Simulation summary

crystal	space group	method	remark	heat of formation [eV atom⁻¹]
Ga4AlSb5	Cm, #8	PBEsol	doubtful: it relaxed to a cell whose proportions differ from the given one's by over 8%	-0.11
Zr4MoGa	P4/mcc	OFR2	-	-0.20
Au8Zn2Sn	C2/m	HSE06	-	-0.12
triple perovskite Ba3CoTa2O9	-	PBEsol	-	-2.84
IrCo2	Fd-3m, #227	PBEsol	-	0.13
L12 VRh3	-	PET-OMat-S (machine-learned potential)	-	-0.38
La2In2SeS5	Cm, #8	rev-vdW-DF2	-	-1.35
BaFeN3	Pmc2_1, #26	vdW-DF-C09	doubtful: it includes the strain energy of another functional's geometry	-0.73
TaPd2	Immm, #71	r2SCAN	-	-0.46
CrTe2	C2/m	rev-vdW-DF2	-	-0.15
FePbGe	P4/mbm, #127	PBEsol	-	0.18
C12H16CdN2Te8	C2/m, #12	PBEsol+D3	doubtful: it includes the strain energy of another functional's geometry	0.22